Simulation summary

HgMg2SeTe2 in I-4m2; PBEsol+D3(BJ); formation energy from the elements: -0.6 eV atom⁻¹
tetragonal La3FeAl2O9 in P4/mmm, #123; r²SCAN (remark: doubtful: the k-mesh, or the interpolation on it, may be too coarse); maximum site-projected spin moment: 3.886 Bohr magnetons